{"compound": "Cu2CeSi2", "space_group": "I4/mmm", "system": "pressure: 4 GPa", "method": "MACE-MPA-0 (machine-learned potential)", "remark": "without LO-TO splitting", "highest-frequency Γ mode without LO–TO splitting [cm^-1]": 436}
{"compound": "Y2LaCaTe4", "space_group": "P2/m", "system": "ε = +1.6% along [001], all other strain components zero", "method": "HSE06", "DOS within ~0.2 eV of EF [states/eV per atom]": 0.455}
{"compound": "Cu2CoTa", "space_group": "Pmmn", "method": "SevenNet-l3i5 (machine-learned potential)", "compression modulus [GPa]": 168}
{"compound": "Zn2Co3", "space_group": "P4/mmm", "method": "MACE-MPA-0 (machine-learned potential)", "E_form [eV atom⁻¹]": 0.02}
{"compound": "Ga6Au3Pd", "space_group": "P3m1", "system": "pressure: 12 GPa", "method": "PBEsol", "DOS within ~0.2 eV of EF [states/eV per atom]": 0.276}
{"compound": "ordered Cs0.5Rb0.5AuS0.5Se0.5", "space_group": "Amm2", "method": "BLYP+D3", "directional harmonic mean hole mass ⟨1/mh*⟩⁻¹ [m_0]": 1.308}
{"compound": "AuGeSb", "space_group": "F-43m", "system": "+3% uniaxial strain along [110]", "method": "r2SCAN", "volume [Å^3/atom]": 23.5}
{"compound": "C2H12Ga2N2", "space_group": "P2_1/c", "system": "pressure: 2 GPa", "method": "TM", "theoretical band gap [eV]": 4.69}
{"compound": "Au3V", "space_group": "Pm-3m", "method": "PET-OMat-S (machine-learned potential)", "remark": "without LO-TO splitting", "highest-frequency Γ mode without LO–TO splitting [cm^-1]": 162}
{"compound": "ordered V3Ge0.5Si0.5", "space_group": "Pm-3", "system": "pressure: 6 GPa", "method": "AM05", "theoretical band gap [eV]": 0.00}
{"compound": "CaH2", "space_group": "P42/mnm", "method": "PBE0", "theoretical band gap [eV]": 5.20}
{"compound": "CoMo5", "space_group": "C2/m", "method": "PBEsol", "E_form [eV atom⁻¹]": 0.26}
{"compound": "NiCoCaGe2", "space_group": "I-4m2", "system": "-1% (001) biaxial strain", "method": "HSEsol", "magnetic moment per atom [μB/atom]": 0.24}
{"compound": "C18H4F4N4S4", "space_group": "P-1", "system": "at 2 GPa", "method": "r2SCAN+rVV10", "remark": "doubtful", "conduction-band effective mass [m_0]": 1.49}
{"compound": "Pt2PdPTe", "space_group": "P2_1/m", "method": "rMS-RPBEl", "E_form [eV atom⁻¹]": -0.30}
{"compound": "PbMgSn2Se4", "space_group": "Cmmm", "method": "WC", "E_form [eV atom⁻¹]": -0.65}
{"compound": "Co4MoNb5", "space_group": "P4/mmm", "system": "-1.5% (001) biaxial strain", "method": "TM", "DOS within ~0.2 eV of EF [states/eV per atom]": 1.208}
{"compound": "LaPdZn", "space_group": "Pnma", "system": "-2% uniaxial strain along [001]", "method": "r2SCAN", "volume [Å^3/atom]": 21.5}
{"compound": "Sn2PdAg5", "space_group": "R3m", "method": "AM05", "theoretical band gap [eV]": 0.00}
{"compound": "Ru7Co", "space_group": "Fm-3m", "method": "PBEsol", "compression modulus [GPa]": 333}
{"compound": "copper(II) cyanamide", "space_group": "R-3m", "method": "WC", "DOS within ~0.2 eV of EF [states/eV per atom]": 0.467, "average electron speed at the Fermi level [10⁵ m/s]": 4.082}
{"compound": "Bi2NiU", "space_group": "P4/nmm", "method": "r2SCAN+SOC", "remark": "not the ground state", "DOS within ~0.2 eV of EF [states/eV per atom]": 0.833, "highest spin magnetic moment among all atomic sites [Bohr magnetons]": 2.265, "maximum absolute site-resolved orbital moment m_orb [Bohr magnetons]": 1.295}
{"compound": "NiFe2", "space_group": "Immm", "system": "+2% (010) biaxial strain", "method": "MEAM (force field)", "remark": "doubtful: it relaxed to a cell whose proportions differ from the given one's by over 8%", "strain energy per atom [meV/atom]": 5.980, "mean in-plane stress σ∥ (positive = tensile) [GPa]": 3.686}
{"compound": "HgPbSe2", "space_group": "P-3m1", "method": "PET-OMAD-S (machine-learned potential)", "lowest q = 0 optical phonon frequency ν_opt (minus sign if imaginary) [cm^-1]": 44.20}